Calculated properties

| Crystal | Space group | System | experimental value | Method | Remark | Result |
|---|---|---|---|---|---|---|
| MoSi2 | I4/mmm | (001) surface, outer planes as cut: Si/Si/Mo/Si at depths of 0.0/1.3/2.6/3.9 Å, axes: 3.2 × 3.2 × 7.9 Å | MoSi2 (I4/mmm): work function = 4.73 eV | optB88-vdW//rev-vdW-DF2 | not checked against measurements | vacuum work function 5.33 eV |
| SiH(NMe2)3 adsorbed on bare RuAl(110) | - | not dissociated, surface concentration 1.00E14 cm-2 | - | r²SCAN+rVV10 | at best metastable, as a reacted form is lower in r2SCAN+rVV10 | net QTAIM charge of the adsorbate 0.02 e; Δφ upon adsorption -1.81 eV |
| amorphous In-Zn oxide (In:Zn = 1:3) | - | Zn atom (bonded to 4 O; 2.43 Å from the defect) at interstitial H (charge -1; as a hydroxyl; nearest metals Zn at 2.2 Å, Zn at 2.4 Å, Zn at 2.4 Å, In at 2.6 Å and Zn at 2.7 Å) | - | r²SCAN | not checked against measurements; a learned potential made the glass; it may ionize in a larger cell; metals trap two of the electrons, and in HSE06 such forms are almost never as stable as charge +1; includes a lasting rearrangement of the glass; without the cell's charged background, about 0.2 eV higher per unit of positive charge; with the core hole its sign may differ | initial-state Zn 1s binding energy relative to the average for zinc in the defect-free film 0.11 eV; initial-state ΔBE(Zn 1s) vs. the same atom without the defect -0.09 eV |
| ZnO(10-10)-supported Ti_3 (clean surface, wurtzite phase) | - | lowest-energy isomer located, incl. any surface reaction | - | rev-vdW-DF2 | the same calculation in r2SCAN+rVV10 missed its lab check; it reacts with the surface, and a lower structure may well be missing | E_b/n relative to isolated adatoms (positive = attractive) 0.00 eV; ΔE per atom relative to bulk metal -2.31 eV; average binding energy per atom of the supported cluster, free-atom reference (positive = bound) 7.69 eV |